Calculated properties

Compound  Case  Method  Remark  Energy relative to the wz film [meV per formula unit]
layered hexagonal (held flat) AlN with Mg on 8.33% of the cation sites and Si on 8.33% of the cation sites  clamped to the wurtzite phase's (0001) plane at +3% biaxial strain, one quasi-random Al40Mg4Si4N48 cell  HSE06 on r²SCAN+rVV10 geometries  not checked against measurements  208.4
AlN:O in the held-flat layered hexagonal structure, O on 6.25% of anion sites, compensating cation vacancies on 2.08% of cation sites  clamped to the wurtzite phase's (0001) plane at +1% biaxial strain, Al47N45O3 cell  DFT-PBEsol  not checked against measurements  294.4
h-BN-like GaN with 16.7% In substitution on the cation sublattice, layers constrained to be planar  clamped to the wurtzite phase's (0001) plane at -1% biaxial strain, one quasi-random Ga40In8N48 cell  DFT-PBEsol  not checked against measurements  572.2
AlN:Mg,Hf (8.33 and 8.33 cat%, respectively), layered hexagonal structure with the layers fixed flat  clamped to the wurtzite phase's (0001) plane at +3% biaxial strain, one quasi-random Al40Mg4Hf4N48 cell  DFT-r2SCAN  not checked against measurements  141.1
layered hexagonal AlN, held flat, with Hf substituted on 6.25% of cation sites and 2.08% of cation sites left vacant for charge compensation  clamped to the wurtzite phase's (0001) plane at +2% biaxial strain, one quasi-random Al44Hf3N48 cell  HSE06 on r²SCAN+rVV10 geometries  not checked against measurements  223.2
GaN:Ca,Zr (8.33 and 8.33 cat%, respectively), layered hexagonal structure with the layers fixed flat  clamped to the wurtzite phase's (0001) plane at -2% biaxial strain, one quasi-random Ga40Ca4Zr4N48 cell  DFT-r2SCAN  not checked against measurements  514.1
h-BN-like ZnO with 8.33% Cd substitution on the cation sublattice, layers constrained to be planar  clamped to the wurtzite phase's (0001) plane at +2% biaxial strain, one quasi-random Zn44Cd4O48 cell  DFT-PBEsol  not checked against measurements  152.2
h-BN-like ZnO with 25% Ca substitution on the cation sublattice, layers constrained to be planar  clamped to the wurtzite phase's (0001) plane at +2% biaxial strain, one quasi-random Zn36Ca12O48 cell  DFT (LDA)  not checked against measurements  101.0